Calculated properties

Hf₈C₄N₃ (C2/m) by r²SCAN -> mean Bader basin volume (Hf) 12.6 Å³, mean Bader basin volume (C) 13.7 Å³, mean Bader basin volume (N) 12.6 Å³
Ca₂HgOsO₆ (R3) by r²SCAN -> mean Bader basin volume (Ca) 12.0 Å³, mean Bader basin volume (Hg) 22.6 Å³, mean Bader basin volume (Os) 10.3 Å³, mean Bader basin volume (O) 14.7 Å³
NpPuO₆Br₂ (C2/m) by r2SCAN+U -> mean Bader basin volume (Np) 14.9 Å³, mean Bader basin volume (Pu) 15.4 Å³, mean Bader basin volume (Br) 33.4 Å³, mean Bader basin volume (O) 16.9 Å³
hollandite RbCr₄O₈ by r2SCAN+U -> mean Bader basin volume (Rb) 20.7 Å³, mean Bader basin volume (Cr) 7.1 Å³, mean Bader basin volume (O) 11.7 Å³